Simulation summary

At the r2SCAN level, a (001)-oriented surface of scandium molybdenum carbide (Sc₂Mo₂C₃) in C2/m (10.3 Å film) shows an electronic DOS in a window of about ±0.2 eV centered on the Fermi energy of 0.570 states/eV per atom.
According to r²SCAN+rVV10, a (100)-oriented surface of IrRhNi₂ intermetallic in I-4m2 (5.4 Å film) has an electronic DOS in a window of about ±0.2 eV centered on the Fermi energy of 1.692 states/eV per atom.
According to LDA, magnesium gallium arsenide (MgGaAs) in C2 has an electronic DOS in a window of about ±0.2 eV centered on the Fermi energy of 0.018 states/eV per atom.
At the r²SCAN+rVV10 level, a (100)-oriented surface of CaRuSn intermetallic in P4/nmm (6.8 Å film) shows an electronic DOS in a window of about ±0.2 eV centered on the Fermi energy of 0.693 states/eV per atom.
At the optB86b-vdW level, a (101)-oriented surface of Ta₄FeRh intermetallic in P4/mcc (7.8 Å film) shows an electronic DOS in a window of about ±0.2 eV centered on the Fermi energy of 1.124 states/eV per atom.
According to PBEsol, the (100) surface of ErMn2Si2 in I4/mmm (3.8 Å film) (remark: doubtful) has an electronic DOS in a window of about ±0.2 eV centered on the Fermi energy of 2.026 states/eV per atom.
At the r2SCAN level, a (100)-oriented surface of Ir₃RhIn₄ intermetallic in I4/mmm (4.6 Å film) (remark: doubtful) shows an electronic DOS in a window of about ±0.2 eV centered on the Fermi energy of 0.842 states/eV per atom.
According to TASK, a (010) film of ZrRuIn (about 12 Å thick ({001} on the underlying tetragonal axes)) has an electronic DOS in a window of about ±0.2 eV centered on the Fermi energy of 0.734 states/eV per atom.
At the LDA level, Al₂Ga₃N₂Sb₃ in Cm shows an electronic DOS in a window of about ±0.2 eV centered on the Fermi energy of 0.117 states/eV per atom.
At the HSE06 level, Zr2AgIn in P4/mmm shows an electronic DOS in a window of about ±0.2 eV centered on the Fermi energy of 0.732 states/eV per atom and a Fermi-surface average of vF of 3.789 10⁵ m/s.
According to EV93, a (010) film of calcium iridium boride (CaIr₂B₂) (about 9 Å thick, with Sr for the outermost Ca) has an electronic DOS in a window of about ±0.2 eV centered on the Fermi energy of 0.406 states/eV per atom.
At the r²SCAN+SOC level, LaAu2GaSn in P4/nmm shows an electronic DOS in a window of about ±0.2 eV centered on the Fermi energy of 0.351 states/eV per atom.
According to PBEsol, a (11-20)-oriented surface of titanium vanadium molybdenum nitride (TiVMo₂N₄) in P-6m2 (5.6 Å film) has an electronic DOS in a window of about ±0.2 eV centered on the Fermi energy of 0.688 states/eV per atom.
At the HSE06 level, a (111)-oriented surface of titanium aluminum carbide (Ti₆Al₂C) in Fm-3m (14.1 Å film) shows an electronic DOS in a window of about ±0.2 eV centered on the Fermi energy of 0.327 states/eV per atom, a spin polarization near the Fermi level of -68.92 % and a max. atomic spin moment ms of 0.817 μB.
At the PBEsol level, a (010)-oriented surface of tungsten molybdenum vanadium oxide (W₂MoVO₈) in Cmm2 (3.4 Å film) shows an electronic DOS in a window of about ±0.2 eV centered on the Fermi energy of 0.487 states/eV per atom, a spin polarization near the Fermi level of 33.28 % and a max. atomic spin moment ms of 1.466 μB.
According to LDA, ordered Zr₀.₅Ti₀.₅Ge₀.₅Si₁.₅ in C2 has an electronic DOS in a window of about ±0.2 eV centered on the Fermi energy of 0.368 states/eV per atom.
At the HSEsol level, Y₃Ge₂Si₂ in C2/m shows an electronic DOS in a window of about ±0.2 eV centered on the Fermi energy of 0.367 states/eV per atom.
At the r2SCAN level, a (001)-oriented surface of IrAl₃ intermetallic in Cmcm (12.7 Å film) shows an electronic DOS in a window of about ±0.2 eV centered on the Fermi energy of 0.362 states/eV per atom.
According to PBEsol, a (110)-oriented surface of Ag₄Cu₃ intermetallic in C2/m (10.9 Å film) has an electronic DOS in a window of about ±0.2 eV centered on the Fermi energy of 0.288 states/eV per atom.
At the r2SCAN level, the (110) surface of MoRuAl in I4mm (6.2 Å film) shows an electronic DOS in a window of about ±0.2 eV centered on the Fermi energy of 0.609 states/eV per atom.
At the PBEsol level, a (10-10)-oriented surface of YCoGa intermetallic in P-62m (17.9 Å film) shows an electronic DOS in a window of about ±0.2 eV centered on the Fermi energy of 0.817 states/eV per atom.
According to PBEsol, Zr₂CS MAX phase has an electronic DOS in a window of about ±0.2 eV centered on the Fermi energy of 0.213 states/eV per atom.
According to HSE12s, manganese palladium phosphide (MnPdP) in P4/nmm has an electronic DOS in a window of about ±0.2 eV centered on the Fermi energy of 0.358 states/eV per atom, a spin polarization near the Fermi level of 22.11 % and a max. atomic spin moment ms of 3.480 μB.
At the HISS level, the (0001) surface of Sc4Co2Cu in R-3m (14.1 Å film) shows an electronic DOS in a window of about ±0.2 eV centered on the Fermi energy of 0.547 states/eV per atom.
At the GAM level, a (0001) film of Fe2Co2Ge (about 12 Å thick (on the ordered crystal's own axes)) shows an electronic DOS in a window of about ±0.2 eV centered on the Fermi energy of 0.499 states/eV per atom, a spin polarization near the Fermi level of -22.16 % and a max. atomic spin moment ms of 3.064 μB.
According to r2SCAN, a (100)-oriented surface of Ir₈Cu intermetallic in I4/mmm (12.1 Å film) has an electronic DOS in a window of about ±0.2 eV centered on the Fermi energy of 1.298 states/eV per atom.
According to WC, a (010)-oriented surface of Sc₅Bi intermetallic in Cmmm (13.9 Å film) has an electronic DOS in a window of about ±0.2 eV centered on the Fermi energy of 2.095 states/eV per atom.
At the v2-sregTM level, Mg₂La₃In₄ intermetallic in C2/m shows an electronic DOS in a window of about ±0.2 eV centered on the Fermi energy of 0.622 states/eV per atom.
At the TASK level, magnesium aluminum boride (MgAlB₄) in P6/mmm shows an electronic DOS in a window of about ±0.2 eV centered on the Fermi energy of 0.099 states/eV per atom.
According to r2SCAN, Zr5Zn in P4/mmm has an electronic DOS in a window of about ±0.2 eV centered on the Fermi energy of 1.231 states/eV per atom.
At the r²SCAN-L level, IrCu₂ intermetallic in P-3m1 shows an electronic DOS in a window of about ±0.2 eV centered on the Fermi energy of 0.702 states/eV per atom and a Fermi-surface average of vF of 4.156 10⁵ m/s.
According to HSE06, a (0001) film of ytterbium aluminum germanide (YbAl₂Ge₂) (about 14 Å thick, with Ga for the outermost Al) (remark: doubtful) has an electronic DOS in a window of about ±0.2 eV centered on the Fermi energy of 0.075 states/eV per atom.